First-principles data

Task: estimate the r²SCAN result for a (131)-oriented MnPt₅ surface (space group No. 65).
Answer: electron work function 5.34 eV

Q: What does r²SCAN give for InB3O6 (space group R3)?
A: The ρ_calc is 4.84 g/cm^3, the E_compound − E_competing phases is 195 meV atom⁻¹ and the energy of cohesion is 6.02 eV atom⁻¹.

Task: estimate the r²SCAN result for PrAlGe2 (space group P-3m1).
Answer: lowest antisite pair formation energy 0.72 eV

Task: estimate the r²SCAN result for Fe₂Co₃Ge (space group No. 164).
Answer: average formation energy E_f for a vacancy set 1.15 eV

Task: estimate the r²SCAN result for RbLaO2 (space group R-3m).
Answer: ρ_calc 5.38 g/cm^3, E_compound − E_competing phases -102 meV atom⁻¹ and energy of cohesion 5.42 eV atom⁻¹

Q: What does HSE give for SrBiMnFeO₆ (space group No. 146)?
A: The computed energy band gap is 2.61 eV.

Task: estimate the r²SCAN result for a (100)-oriented ZrTi₄Be₅ surface (space group No. 123).
Answer: surface energy per unit area 2.63 J/m^2

Q: What does r²SCAN give for Ta₄N₅ (space group No. 87)?
A: The ρ_calc is 13.12 g/cm^3, the E_compound − E_competing phases is 50 meV atom⁻¹, the energy of cohesion is 7.43 eV atom⁻¹ and the total density of states (TDOS) at EF is 0.16 per eV per atom.